Computed values

## In2Ga2PAs3 in Cm, (010) surface, 4.1 Å film
DFT (PBEsol) results
ionization potential (IP): 5.28 eV